Calculated properties

| Compound | Symmetry | Functional | Result |
|---|---|---|---|
| YPd3Si2 | #12 | r2SCAN | ⟨V_Bader⟩(Y) 15.0 Å3; ⟨V_Bader⟩(Pd) 18.6 Å3; ⟨V_Bader⟩(Si) 14.5 Å3 |
| Ba2Co3N2 | #64 | r2SCAN | ⟨V_Bader⟩(Ba) 27.8 Å3; ⟨V_Bader⟩(Co) 18.8 Å3; ⟨V_Bader⟩(N) 12.6 Å3 |
| KBe2ScF8 | #12 | r2SCAN | ⟨V_Bader⟩(K) 20.9 Å3; ⟨V_Bader⟩(Be) 1.3 Å3; ⟨V_Bader⟩(Sc) 8.1 Å3; ⟨V_Bader⟩(F) 16.3 Å3 |
| ordered Sn0.875Ge0.125O2 | #71 | r2SCAN | ⟨V_Bader⟩(Sn) 9.8 Å3; ⟨V_Bader⟩(Ge) 6.5 Å3; ⟨V_Bader⟩(O) 12.9 Å3 |
| Y2RhIr | #225 | r2SCAN | ⟨V_Bader⟩(Y) 14.0 Å3; ⟨V_Bader⟩(Rh) 23.7 Å3; ⟨V_Bader⟩(Ir) 27.8 Å3 |
| Rb2PbW3O12 | #166 | r2SCAN | ⟨V_Bader⟩(Rb) 30.0 Å3; ⟨V_Bader⟩(Pb) 13.5 Å3; ⟨V_Bader⟩(W) 8.6 Å3; ⟨V_Bader⟩(O) 15.3 Å3 |
| CrRhPt | #12 | r2SCAN | ⟨V_Bader⟩(Cr) 9.6 Å3; ⟨V_Bader⟩(Rh) 15.2 Å3; ⟨V_Bader⟩(Pt) 17.1 Å3 |
| Zr2Cr3Fe | #12 | r2SCAN | ⟨V_Bader⟩(Zr) 15.7 Å3; ⟨V_Bader⟩(Cr) 16.1 Å3; ⟨V_Bader⟩(Fe) 17.7 Å3 |
| Sr2Al3 | Fdd2 | r2SCAN | ⟨V_Bader⟩(Sr) 21.9 Å3; ⟨V_Bader⟩(Al) 32.0 Å3 |
| CrThS3 | #62 | r2SCAN | ⟨V_Bader⟩(Cr) 11.1 Å3; ⟨V_Bader⟩(Th) 20.0 Å3; ⟨V_Bader⟩(S) 24.3 Å3 |
| NbRu2Zn | #123 | r2SCAN | ⟨V_Bader⟩(Nb) 12.4 Å3; ⟨V_Bader⟩(Ru) 17.1 Å3; ⟨V_Bader⟩(Zn) 11.3 Å3 |
| PdPt14Sb | Cmmm | r2SCAN | ⟨V_Bader⟩(Pd) 14.2 Å3; ⟨V_Bader⟩(Pt) 15.9 Å3; ⟨V_Bader⟩(Sb) 14.7 Å3 |
| CrV2O6 | P-1 | r²SCAN+U | ⟨V_Bader⟩(Cr) 8.0 Å3; ⟨V_Bader⟩(V) 7.6 Å3; ⟨V_Bader⟩(O) 14.6 Å3 |
| La2CuSbS5 | Cmc21 | r2SCAN | ⟨V_Bader⟩(La) 21.1 Å3; ⟨V_Bader⟩(Cu) 13.7 Å3; ⟨V_Bader⟩(Sb) 22.0 Å3; ⟨V_Bader⟩(S) 26.7 Å3 |
| MgHf2C | P63/mmc | r2SCAN | ⟨V_Bader⟩(Mg) 11.3 Å3; ⟨V_Bader⟩(Hf) 23.6 Å3; ⟨V_Bader⟩(C) 14.3 Å3 |
| SrLa3Y2Te6 | #12 | r²SCAN+rVV10 | ⟨V_Bader⟩(Sr) 19.1 Å3; ⟨V_Bader⟩(La) 25.1 Å3; ⟨V_Bader⟩(Y) 17.7 Å3; ⟨V_Bader⟩(Te) 43.2 Å3 |
| MgV2Ga4 | #139 | r2SCAN | ⟨V_Bader⟩(Mg) 6.2 Å3; ⟨V_Bader⟩(V) 12.2 Å3; ⟨V_Bader⟩(Ga) 20.1 Å3 |
| TlMnGeSe3 | #11 | r²SCAN+rVV10 | ⟨V_Bader⟩(Tl) 30.4 Å3; ⟨V_Bader⟩(Mn) 12.0 Å3; ⟨V_Bader⟩(Ge) 17.2 Å3; ⟨V_Bader⟩(Se) 30.2 Å3 |
| Sr6Ge5N2 | Pmmn | r2SCAN | ⟨V_Bader⟩(Sr) 20.7 Å3; ⟨V_Bader⟩(Ge) 33.1 Å3; ⟨V_Bader⟩(N) 20.0 Å3 |
| Ir2Al3 | #164 | r2SCAN | ⟨V_Bader⟩(Ir) 30.2 Å3; ⟨V_Bader⟩(Al) 5.7 Å3 |
| Sr5MnS6 | C2/m | r²SCAN+rVV10 | ⟨V_Bader⟩(Sr) 18.5 Å3; ⟨V_Bader⟩(Mn) 13.8 Å3; ⟨V_Bader⟩(S) 33.4 Å3 |
| C6H7ClO4S | #19 | r²SCAN+rVV10 | ⟨V_Bader⟩(C) 8.4 Å3; ⟨V_Bader⟩(H) 5.9 Å3; ⟨V_Bader⟩(O) 16.4 Å3; ⟨V_Bader⟩(S) 3.9 Å3; ⟨V_Bader⟩(Cl) 29.9 Å3 |
| CaPt3Si | #107 | r2SCAN | ⟨V_Bader⟩(Ca) 12.5 Å3; ⟨V_Bader⟩(Pt) 22.6 Å3; ⟨V_Bader⟩(Si) 8.5 Å3 |
| Cs3YSb2 | #72 | r²SCAN+rVV10 | ⟨V_Bader⟩(Cs) 44.4 Å3; ⟨V_Bader⟩(Y) 19.8 Å3; ⟨V_Bader⟩(Sb) 65.8 Å3 |
| ZnNiCr4S8 | #216 | r2SCAN | ⟨V_Bader⟩(Zn) 13.1 Å3; ⟨V_Bader⟩(Ni) 13.3 Å3; ⟨V_Bader⟩(Cr) 9.5 Å3; ⟨V_Bader⟩(S) 22.6 Å3 |
| Ba3ZnGa2 | #65 | r2SCAN | ⟨V_Bader⟩(Ba) 30.4 Å3; ⟨V_Bader⟩(Zn) 35.5 Å3; ⟨V_Bader⟩(Ga) 38.3 Å3 |
| GdReB4 | #55 | r2SCAN | ⟨V_Bader⟩(Gd) 14.2 Å3; ⟨V_Bader⟩(Re) 14.6 Å3; ⟨V_Bader⟩(B) 8.5 Å3 |
| NiAl6 | Cmcm | r2SCAN | ⟨V_Bader⟩(Ni) 26.1 Å3; ⟨V_Bader⟩(Al) 13.1 Å3 |
| TiAt2 | #164 | r²SCAN+rVV10 | ⟨V_Bader⟩(Ti) 14.4 Å3; ⟨V_Bader⟩(At) 47.0 Å3 |
| Cs2AlPu3O12 | C2/m | r²SCAN+U | ⟨V_Bader⟩(Cs) 37.5 Å3; ⟨V_Bader⟩(Al) 3.2 Å3; ⟨V_Bader⟩(Pu) 13.6 Å3; ⟨V_Bader⟩(O) 15.1 Å3 |
| MgGaAs | C2 | r2SCAN | ⟨V_Bader⟩(Mg) 7.0 Å3; ⟨V_Bader⟩(Ga) 20.2 Å3; ⟨V_Bader⟩(As) 39.9 Å3 |
| SrNi2Si | #194 | r2SCAN | ⟨V_Bader⟩(Sr) 19.9 Å3; ⟨V_Bader⟩(Ni) 16.9 Å3; ⟨V_Bader⟩(Si) 19.5 Å3 |